Simulation summary

[r2SCAN+D3(BJ)] Mg2HgZnTe4 in Pmm2, -0.8% biaxial strain in the (100) plane: lowest zone-centre optic mode frequency (negative when imaginary) = 23.99 cm-1, mean clamped-ion dielectric constant = 7.029, direction-averaged n(0) = 2.651
[r2SCAN] magnesium sesquicarbide in No. 12, uniaxially strained by +3.6% along [001], zero transverse strain: lowest zone-centre optic mode frequency (negative when imaginary) = 230.7 cm-1
[r2SCAN] Al6P5As in No. 21, under 2 GPa pressure: lowest zone-centre optic mode frequency (negative when imaginary) = 119.1 cm-1, average κL at room temperature = 52.41 W m⁻¹ K⁻¹, average κL at room temperature (isotopically pure) = 52.41 W m⁻¹ K⁻¹
[PBEsol] W2HfN in No. 65: lowest zone-centre optic mode frequency (negative when imaginary) = 90.59 cm-1